formula; symmetry; case; method; remark; result
bare Cu(111); -; "reaction HfCl4 → HfCl3* + Cl* at a full inhibitor layer of butyl(dimethylamino)dimethylsilane (bound by SiMe2(nBu)(NMe2) → SiC8H20N* + ½ H2; 1.3 per nm²), 1.48 nm² cell"; rev-vdW-DF2//r2SCAN+rVV10; not checked against measurements; ΔE_r for forming the adsorbed products from the non-interacting reactants -0.49 eV
amorphous In-Ga-O with In:Ga = 3:1; -; "H atom (neighbours In at 1.96 Å (which has 5 O), In at 2.05 Å (5 O), In at 2.25 Å (5 O); nearest O at 2.69 and 2.73 Å) at an O vacancy holding one H (charge +1; as H on metal; the missing O was bonded to 3 In and 1 Ga; nearest metals In at 2.0 Å, In at 2.2 Å, In at 2.3 Å, Ga at 2.9 Å and In at 3.7 Å)"; r²SCAN; "such values missed their lab check, which had only other elements; a learned potential made the glass"; "²H NMR quadrupolar coupling parameter C_Q -0.031 MHz; asymmetry parameter of the nuclear quadrupole interaction 0.79"
amorphous SiO2 with 4.1 OH per nm²; -; "MoO2Cl2 adsorbed on a full inhibitor layer of dichlorodimethylsilane (bound by SiMe2Cl2 + H* → SiC2H6Cl* + HCl; 2.8 per nm²), 1.45 nm² cell"; rev-vdW-DF2//r2SCAN+rVV10; "not checked against measurements; one patch of a glass that a learned potential made; the slab has a lower form"; adsorption energy for molecular (undissociated) adsorption, negative if favourable -0.37 eV
vacancy formed by removing one surface Pt atom from Pt-terminated I4/mmm Pt2Si(101); -; unreconstructed surface, lowest-energy termination; r²SCAN; "not checked against measurements; this ideal face wouldn't be stable in equilibrium"; "ν_0 across [010] from the Vineyard formula 82 THz; absolute value of the imaginary vibrational frequency at the transition state, across [010] 1.1 THz"
single Pd atom on S-deficient freestanding monolayer 1T-TiS2, one S atom removed from the top surface; -; deposited from above, final relaxed position, 47 atoms in the periodic sheet; r2SCAN+rVV10; -; work function on the side with the atom 5.78 eV
dissociative attachment (e + Sr(OH) → OH⁻ + Sr, gas phase); -; -; PBE0-D3(BJ)//ωB97X-D3(BJ); not checked against measurements; thermodynamic threshold (T = 0 K) 2.50 eV
Rh; Fm-3m; C-C pair (interstitial C), 108-site supercell, 4.67 Å apart, sharing no host neighbours, each C beside 6 Rh; PBEsol on rescaled r2SCAN geometries; not checked against measurements; pair binding energy (positive when binding is favorable) -0.031 eV
the gas-phase dissociation NiHCl → NiCl + H; -; -; B2GP-PLYP-D3(BJ)//ωB97X-D3(BJ); "not checked against measurements; spin-contaminated; an electronic state is unsure"; D_0 2.89 eV
non-crystalline InGaZnO4 formed by cooling at 270 kelvin per picosecond; -; In atom (bonded to 6 O at 2.12 to 2.38 Å), quenched structure 6, no defects; r2SCAN with semicore states; "such values missed their lab check, which had only other elements; a learned potential made the glass"; nuclear quadrupole interaction constant C_Q(¹¹⁵In) -231 MHz
perovskite SrTiO3:Zn,Ta (1 Zn_Ti + 2 Ta_Ti per 4 f.u.); -; lowest arrangement found, stress-free, space group P-1, pseudocubic axes a ≤ b ≤ c, single domain at 0 K and fixed strain; LDA; "the same calculation in r2SCAN+rVV10 missed its lab check; functionals disagree over twofold along one direction; functionals disagree on whether it's polar; omits the quantum motion that keeps real SrTiO3 non-polar"; "smallest principal value of the zero-frequency dielectric tensor 113; second-largest eigenvalue of the total (electronic + ionic) dielectric tensor 123; largest principal component of the total (electronic + ionic) static dielectric tensor 208"
a-In–Ga–Zn–O with cation ratio In:Ga:Zn = 1:1:2; -; "Ga atom (bonded to 4 O; 3.20 Å from the defect) at interstitial H (charge -1; as a hydroxyl; nearest metals Zn at 2.4 Å, Ga at 2.6 Å, Ga at 2.7 Å, Zn at 3.0 Å and Ga at 3.0 Å)"; HSE06 on r2SCAN geometries; "such values missed their lab check; a learned potential made the glass; metals trap two of the electrons, and in HSE06 such forms are almost never as stable as charge +1"; ⁷¹Ga quadrupolar coupling constant C_Q 15.0 MHz
ruthenium; #194; interstitial oxygen atom, energetically preferred site, O with 4 neighboring Ru; r²SCAN; -; "net Bader charge of oxygen -0.96 e; QTAIM atomic basin volume of O 7.0 Å^3"
(111)-oriented Si surface capped with H atoms; -; reaction SiHCl(g) + H* → SiH2Cl* (insertion in a surface bond) at a surface Si atom, cell area 1.15 nm²; r2SCAN+rVV10; not checked against measurements; "reactant adsorption energy (negative if bound) -0.77 eV; ΔE_rxn (separated reactants → product) -2.55 eV"
LiCaSn; #187; r2SCAN lattice parameters and atomic positions; r2SCAN + SOC; -; average Fermi velocity 4.14 ×10⁵ m/s
Pt5AgSi; #123; orientation-averaged, single crystal, diffuse surface scattering (p = 0); PBEsol + a Boltzmann size-effect model; "not checked against measurements; its bulk resistivity comes from a calculation that missed its lab check"; "line resistivity at 295 K (5 nm CD, aspect ratio 1) 29.5 μΩ·cm; line resistivity at 295 K (10 nm CD, aspect ratio 1) 21.1 μΩ·cm; line resistivity at 295 K (20 nm CD, aspect ratio 1) 16.8 μΩ·cm; line resistivity at 295 K (50 nm CD, aspect ratio 1) 14.3 μΩ·cm"
reaction CHC* → CH* + C* on Al/Sc-terminated Al3Sc(111) precovered with 13.8 Al per nm²; -; supercell area of 1.16 nm²; harmonic transition-state theory on RPBE//rev-vdW-DF2; the barrier may be too high, as the path starts above the reactants' lowest state; "log10 k_fwd (s⁻¹) at 200 °C 3.3; log10 k_fwd (s⁻¹) at 300 °C 5.0; log10 k_fwd (s⁻¹) at 400 °C 6.3; log10 of the site-normalized backward rate constant in s⁻¹ at unit coverages, 300 °C -2.1"
freestanding (111)-oriented film of R3-phase HfO2 (5 cation layers thick); -; indexed on a 5.1 × 5.1 × 5.1 Å cell, with 1 × (OH⁻ added on the positive face and H⁺ added on the negative face) per 44 Å² cell, faces named by its polarization as cut; r2SCAN+rVV10; "not checked against measurements; the film left that phase as it relaxed, and what it became depends on the search"; "mean distance from OH to its 2 neighboring cations at the surface with positive polarization charge 2.27 Å; mean atoms-in-molecules (AIM) charge of OH shared by 2 cations on the positively poled face -0.69 e"
pristine RuAl(110); -; "I atom (bonded to Hf, and to Al and 2 Ru of the surface; one of 2 alike) of intact adsorbed HfI4, coverage = 1.00/nm2"; r2SCAN on r2SCAN+rVV10 geometries; partly dissociated, with a bond stretched by over 18%; "initial-state Bader charge of I (no core hole) -0.50 e; I Bader charge (core-hole state, incl. hole charge) -0.08 e; Bader electron gain ΔN of the adsorbate in response to core ionization (overestimates the transferred charge) 0.72"
O2 on Si0.5Ge0.5(100)-(2×1):Cl, one Cl on every dimer atom; -; 0.82 intact molecules per nm²; HSE06-D3//r2SCAN+rVV10; "not checked against measurements; one random arrangement of the alloy; at best metastable, as a reacted form is lower in r2SCAN+rVV10; a bond of the surface opens"; adsorption energy E_ads (negative = exothermic) -0.43 eV
gas-phase dissociative electron attachment e⁻ + Hf(MeCp)(NMe2)2 → Hf(NMe2)2 + MeCp⁻; -; -; ωB97M-V//ωB97X-D3(BJ); not checked against measurements; thermodynamic threshold (T = 0 K) 2.52 eV
bare cubic TaN(100), distorted; -; reaction H2 → H* + H* (with one H going to the surface's N), surface cell area 1.54 nm²; r2SCAN+rVV10; "a structure isn't fully relaxed; the ideal slab's distortion is peculiar to this cell"; "H–N separation at the saddle point for the bond that forms 1.32 Å; transition-state distance of the cleaved H-H bond 1.04 Å; TS imaginary frequency (lower bound) 1322 1/cm"
4H-silicon carbide; #186; pair made of an interstitial hydrogen atom and substitutional magnesium on the silicon site, 4H polytype, charge -1, Cs symmetry, local vibrational mode: the 2nd highest of 3, a bend or wag of H across its bond to C; r²SCAN; -; "kinetic energy distribution (KED) fraction for the H atom in the defect 0.85; fractional contribution to the mode kinetic energy from a C neighbour 1.09 Å away from the H of the defect 0.11; fractional contribution to the mode kinetic energy from a Mg neighbour 1.73 Å away from the H of the defect 0.03; polar angle θ of the displacement relative to c (defect H) 66 °"
CH3CHO* + O* → CH3CO* + OH* step on the (110) surface of Mo; -; -; rev-vdW-DF2; not checked against measurements; reaction energy with each species adsorbed separately 0.55 eV
Si–O bond scission in Si(CH3)3–OSiH3 (low-k SiCOH cluster model) by HF together with H3O⁺ in water; -; 3 additional explicit water molecules, 1 M preassociated etchant, direct pathway without adduct formation; ωB97M-V/SMD//B3LYP-D4; this method missed its lab check; "electronic complexation energy (reactant complex minus separated reactants) -33.8 kJ/mol; electronic energy of the transition state relative to the separated reactants (Si-F forms, Si-O breaks and 3 H transfers) 21.1 kJ/mol; E_elec(PC) rel. to isolated reactants -50.1 kJ/mol"